Calculated properties

compound; symmetry; system; theory; remark; result
ordered La3In0.75Ga0.25; P4/mmm; -; GGA-PBEsol; -; density of electronic states g(E) within roughly 0.4 eV on either side of the Fermi level 1.205 states/eV per atom
CoPtNi6; P-6m2; neutral H interstitial, 24-atom cell; rMS-RPBEl; -; "density of electronic states g(E) within roughly 0.4 eV on either side of the Fermi level 1.244 states/eV per atom; spin polarization P close to the Fermi level -67.66 %; M_tot per cell 18.51 μ_B; maximum local spin moment 2.010 μ_B"
W5GeSi9; I4mm; -; optB88-vdW; -; density of electronic states g(E) within roughly 0.4 eV on either side of the Fermi level 0.146 states/eV per atom
Cu4MnTe4; I-42m; Re substituting for Mn, 1 in 4; r²SCAN+rVV10; -; "density of electronic states g(E) within roughly 0.4 eV on either side of the Fermi level 0.376 states/eV per atom; spin polarization P close to the Fermi level 35.79 %; M_tot per cell 12.35 μ_B; maximum local spin moment 4.176 μ_B"
PdAg3; P63/mmc; neutral antisite palladium on the silver sublattice, calculated in a cell of 24 atoms; DFT-LDA; doubtful; density of electronic states g(E) within roughly 0.4 eV on either side of the Fermi level 0.330 states/eV per atom
L10 NiFe; -; substitutional tin impurity at the nickel site, dopant: Sn, 25%; MS-PBEl; -; "density of electronic states g(E) within roughly 0.4 eV on either side of the Fermi level 0.610 states/eV per atom; spin polarization P close to the Fermi level -41.49 %; M_tot per cell 12.27 μ_B; maximum local spin moment 2.691 μ_B"
isoferroplatinum (FePt3); -; substitutional scandium impurity at the iron site, 1 out of 8; TM; not the ground state; "density of electronic states g(E) within roughly 0.4 eV on either side of the Fermi level 0.925 states/eV per atom; spin polarization P close to the Fermi level -29.79 %; M_tot per cell 31.28 μ_B; maximum local spin moment 3.343 μ_B"
RhPO5; C2/c; -; HSE; doubtful: the run may have ended in a false, metastable or unconverged electronic or spin state; "density of electronic states g(E) within roughly 0.4 eV on either side of the Fermi level 0.162 states/eV per atom; spin polarization P close to the Fermi level -98.03 %"
Mg5Rh6Sn; C2/m; neutral Rh vacancy (next to 6 Mg and 2 Sn), 36-atom cell; rev-vdW-DF2; -; density of electronic states g(E) within roughly 0.4 eV on either side of the Fermi level 0.489 states/eV per atom
Pd2Sn4Sb; R-3m; Co substituting for Pd, 1 in 8; HISS; -; density of electronic states g(E) within roughly 0.4 eV on either side of the Fermi level 0.377 states/eV per atom
Nb2Pd; Fmmm; substitutional titanium impurity at the niobium site, 1 out of 18; GGA-PBEsol; -; density of electronic states g(E) within roughly 0.4 eV on either side of the Fermi level 0.788 states/eV per atom
PtPd3Ga4; R3; substitutional gold impurity at the palladium site, 1 out of 12; DFT-LDA; -; density of electronic states g(E) within roughly 0.4 eV on either side of the Fermi level 0.205 states/eV per atom